First-principles data

## ferroelectric o-phase (Pca21) ZrO2 (001) layer between two grounded O-terminated RuO2 (100) contacts, 8 cation planes thick, rutile RuO2 strained to fit the film, abrupt single-domain model, polarization counted from cubic fluorite, polarity named as it started
r2SCAN+rVV10 results
remark: not checked against measurements; the film's middle turned into the tetragonal phase; an electrode reconstructed; sensitive to spin
out-of-plane electric field in the film (negative when opposite to the polarization): 0.3 MV/cm

## a shorted capacitor of polar (Pca21) Hf0.5Zr0.5O2 (001) between Mo(111) electrodes, 8 cation planes thick, ordered alloy, bcc Mo strained to fit the film, abrupt single-domain model, polarization counted from cubic fluorite
RPBE on r2SCAN+rVV10 geometries results
remark: not checked against measurements; the electrode is strained by up to 6.3%; an electrode reconstructed
out-of-plane electric field in the film (negative when opposite to the polarization): 4.2 MV/cm

## orthorhombic (Pca2_1) Hf0.5Zr0.5O2(001) ferroelectric capacitor with W(110) electrodes at zero bias, 8 cation layers, chemically ordered alloy, body-centered cubic W strained into lattice match with the film, sharp-interface monodomain model, P relative to Fm-3m fluorite, top-interface O excess of 1/6 per terminating cation, polarized from top to bottom
r2SCAN+rVV10 results
remark: not checked against measurements
out-of-plane electric field in the film (negative when opposite to the polarization): 1.6 MV/cm

## a shorted capacitor of wurtzite Al0.67Sc0.33N (0001) between Ti-ended TiN(111) electrodes, 8 cation planes thick, ordered alloy with zigzag chains of the rarer cation, rock-salt TiN strained to fit the film, abrupt single-domain model, with 1 N added for each outermost cation at its top interface, polarized away from the top interface
RPBE on r2SCAN+rVV10 geometries results
remark: not checked against measurements; the electrode is strained by up to 5.6%; an electrode reconstructed
out-of-plane electric field in the film (negative when opposite to the polarization): -2.6 MV/cm

## shorted thin-film capacitor of wurtzite-structured Al0.75Y0.25N(0001) with Ta-terminated TaN(111) as top and bottom electrodes, ferroelectric: 8 cation layers, single domain, ordering: zigzag minority-cation chains, electrodes: rock-salt TaN strained to the ferroelectric, interfaces: abrupt
r2SCAN+rVV10 results
remark: not checked against measurements; the electrode is strained by up to 7.8%; an electrode reconstructed
out-of-plane electric field in the film (negative when opposite to the polarization): 2.2 MV/cm

## wurtzite Al0.67Sc0.33N(0001) capacitor with short-circuited Ta(111) electrodes, 8 cation planes thick, ordered alloy with zigzag chains of the rarer cation, bcc Ta strained to fit the film, single domain
LDA on r2SCAN+rVV10 geometries results
remark: not checked against measurements; the electrode is strained by up to 5.3%; an electrode reconstructed; an interface reacted
out-of-plane electric field in the film (negative when opposite to the polarization): -2.6 MV/cm

## orthorhombic (Pca2_1) Hf0.5Zr0.5O2(001) ferroelectric capacitor with Au(111) electrodes at zero bias, ferroelectric: ordered alloy, 8 cation layers, single domain, electrodes: FCC Au strained to the ferroelectric, interfaces: abrupt, polarization reference: cubic fluorite
TASK on r2SCAN+rVV10 geometries results
remark: not checked against measurements; an electrode reconstructed
out-of-plane electric field in the film (negative when opposite to the polarization): -0.2 MV/cm

## ferroelectric t-PbTiO3(001) (P4mm) between (001)-oriented platinum plates with no voltage across them, 17 cation planes thick, ending in TiO2, fcc Pt strained to fit the film, abrupt single-domain model, with Zr in place of all the outermost cations at its top interface, polarized toward the top interface
TASK on r2SCAN+rVV10 geometries results
remark: not checked against measurements; a band edge is near the Fermi level in r2SCAN+rVV10, so carriers may spill into the film
out-of-plane electric field in the film (negative when opposite to the polarization): 2.2 MV/cm

## MFM capacitor of o-phase (Pca21) Hf0.5Zr0.5O2 (001) with its NbN(001) top and bottom electrodes shorted, d = 8 cation planes, ordered cation sublattice, B1-phase NbN strained to be commensurate with the film, one domain, abrupt junctions, P referred to the cubic fluorite parent phase
r2SCAN+rVV10 results
remark: not checked against measurements; the electrode is strained by up to 6.6%; the film became distorted at an interface
out-of-plane electric field in the film (negative when opposite to the polarization): -4.5 MV/cm

## orthorhombic (Pca2_1) HfO2(001) ferroelectric capacitor with Rh(111) electrodes at zero bias, 8-cation-layer monodomain film, abrupt interfaces, face-centered cubic rhodium strained to match, cubic fluorite as the polarization reference
RPBE on r2SCAN+rVV10 geometries results
remark: not checked against measurements; the electrode is strained by up to 5.8%
out-of-plane electric field in the film (negative when opposite to the polarization): 2.2 MV/cm

## orthorhombic (Pca2_1) Hf0.5Zr0.5O2(111) ferroelectric capacitor with Ru(0001) electrodes at zero bias, 6 cation planes thick, ordered alloy, hcp Ru strained to fit the film, abrupt single-domain model, polarization counted from cubic fluorite, with 1/2 O removed and 1/2 F added for each outermost cation at its top interface, polarized toward the top interface
r2SCAN+rVV10 results
remark: not checked against measurements
out-of-plane electric field in the film (negative when opposite to the polarization): 0.7 MV/cm

## RhAl(001)/PbTiO3(001)/RhAl(001) capacitor (P4mm film, Rh-terminated electrodes) under short-circuit boundary conditions, abrupt interfaces, CsCl-type RhAl strained to match a single-domain, PbO-terminated film of 17 cation planes
PBEsol on r2SCAN+rVV10 geometries results
remark: not checked against measurements; the electrode is strained by up to 7.8%
out-of-plane electric field in the film (negative when opposite to the polarization): -0.9 MV/cm